Simulation summary

Formula	Case	Method	Remark	Result
gaseous ZnMe2(NMe3)	name: dimethyl(trimethylamine)zinc	ωB97X-D3(BJ)	-	zero-point energy correction 5.283 eV
gaseous Ru(NMe2)	name: (dimethylamido)ruthenium	ωB97M-V without VV10//ωB97X-D3(BJ)	-	magnitude of the dipole moment 1.29 D
wet-etch step in which F⁻(aq) cleaves the Si-O bond of SiF₃-OB(OH)₂ (model cluster for borosilicate glass)	3 further explicit waters, etchant at 1 mol/L, associative path	ωB97M-V/SMD//B3LYP-D4	this method missed its lab check	G_rel of the reactant complex (RC) at 25 °C, with the infinitely separated reactants set to zero 13.5 kJ/mol; ΔG for forming the first intermediate, an adduct, from the separate reactants at 25 °C -39.7 kJ/mol; free energy of the second transition state (formation of the Si–O bond) relative to the isolated reactants at 25 °C -22.1 kJ/mol; Gibbs free energy of the second intermediate (adduct) relative to the separated reactants at 25 °C -37.3 kJ/mol; ΔG(TS3, 3 H transfers) vs. separated reactants at 25 °C -1.8 kJ/mol; G(INT3, adduct) − G(separated reactants) at 25 °C -25.0 kJ/mol
amorphous-phase InGaZnO₄	Ga atom (bonded to 4 O at 1.79 to 1.90 Å), defect-free, quenched sample 4	LAK on r2SCAN geometries	such values missed their lab check; a learned potential made the glass	gallium-71 quadrupolar coupling C_Q -24.3 MHz
product-side complex along the gas-phase abstraction path from AlH(CH₃)₂ + NH₂ to Al(CH₃)₂ + NH₃	doublet	PBE0-D3(BJ)//ωB97X-D3(BJ)	not checked against measurements	relative enthalpy at 298 K (vs. separated reactants) -185.9 kJ/mol
CH₂NH₂(ads) → CHNH₂(ads) + H(ads) on the Cu(111) surface	-	harmonic transition-state theory on optB88-vdW//rev-vdW-DF2	the same calculation in rev-vdW-DF2 missed its lab check on barriers	log10 of the rate constant of the forward reaction in s⁻¹ at 200 °C 3.7; log10 of the rate constant of the forward reaction in s⁻¹ at 300 °C 5.4; log10 of the rate constant of the forward reaction in s⁻¹ at 400 °C 6.7; log10 of the site-normalized backward rate constant in s⁻¹ at unit coverages, 300 °C 8.7
W(110) (clean surface)	reaction MoF6 → MoF5* + F* at a full inhibitor layer of acetylacetone (enol) (bound by Hacac → C5H7O2* + ½ H2; 2.7 per nm²), 1.48 nm² cell	rev-vdW-DF2//r2SCAN+rVV10	not checked against measurements; the inhibitors move aside, over an unknown barrier; the top may be a constrained point on the way into the layer	energy of the transition state with respect to the separated reactants -0.26 eV; TS energy on the inhibited surface relative to that on the uninhibited surface, each at its best site 2.35 eV
the reaction CH3NH2* → CH3NH* + H* on Si-terminated C49-TiSi2(021) (axes a < c < b)	-	harmonic transition-state theory on optB88-vdW//rev-vdW-DF2	the same calculation in rev-vdW-DF2 missed its lab check on barriers	log10 of the rate constant of the forward reaction in s⁻¹ at 200 °C 7.0; log10 of the rate constant of the forward reaction in s⁻¹ at 300 °C 7.9; log10 of the rate constant of the forward reaction in s⁻¹ at 400 °C 8.5; log10 of the site-normalized backward rate constant in s⁻¹ at unit coverages, 300 °C -0.5; log10 of the reactive sticking coefficient at 300 °C -0.5
the aqueous cleavage of the Y-O bond of YF2(H2O)-OY(OH)2(H2O) (a cluster model of Y2O3) by H2O2 (keeping its O-O bond)	3 further explicit waters, etchant at 1 mol/L, a path on which the metal first binds the new group	ωB97M-V/SMD//B3LYP-D4	this method missed its lab check; includes the metal's uptake of water; the metal may hold too few waters; forms with a further bridge, which can be much lower, were left out	G_rel of the reactant complex (RC) at 25 °C, with the infinitely separated reactants set to zero -57.3 kJ/mol; relative Gibbs energy of TS1 (Y-O bond forming and H transfer, 25 °C, separated reactants taken as zero) -45.6 kJ/mol; free energy at 25 °C of the intermediate with the bond unbroken and a new non-aqua ligand on the metal centre, relative to the isolated reactants -95.1 kJ/mol; Gibbs energy of the second transition state relative to the separated reactants (Y-O forms and Y-O breaks, 25 °C) -51.9 kJ/mol; relative Gibbs energy of the post-reaction complex (25 °C, separated reactants as zero) -53.0 kJ/mol
single layer of SnS-type SnS	at +4% strain along the armchair axis with the other axis held, uniform polarization reversal at fixed lattice, at the transition state	r2SCAN+rVV10	not checked against measurements	minimum Sn–S distance for 5-fold coordinated Sn 2.54 angstrom; largest Sn-S separation within the 5-atom coordination shell of Sn 3.37 angstrom
bare W(110) versus amorphous Si3N4 with 4.3 F and 4.3 NH per nm²	initial uptake of tetrakis(dimethylamido)hafnium with no inhibitor, precursor at 10 Pa	transition-state theory on r2SCAN+rVV10 (no better than guessing on published processes)	this method missed its lab check on sticking probabilities; first steps on ideal surfaces, not a film's selectivity; one patch of a glass that a learned potential made; the slab has a lower form; this approach missed its lab check on selectivity; uptake on W(110) may be too high	log10 of the uptake rate on W(110) over that on fluorinated Si3N4 (150 °C) 0.7; log10 of the uptake rate on W(110) over that on fluorinated Si3N4 (250 °C) 2.4; log10 of the uptake rate on W(110) over that on fluorinated Si3N4 (350 °C) 3.6
(101)-oriented α-cristobalite SiO₂ with a single-silanol surface concentration of 4.9 × 10¹⁴ cm⁻²	O atom (in C2H7HfO3Zn; bonded to H and Hf; accepting an H bond from O) of the adsorbed product of the step Hf-O-H* + ZnEt2 → Hf-O-ZnEt* + C2H6 (earlier: HfCl4 binds at O-H and loses Cl as HCl, then H2O replaces the grafted group's Cl with OH, releasing HCl (three times)), coverage 0.61 per nm²	HSE06 ΔSCF on r2SCAN+rVV10 geometries	not checked against measurements; the product may have lower forms	O 1s chemical shift referenced to the oxygen atom bonded to 2 H in the free H₂O molecule -2.19 eV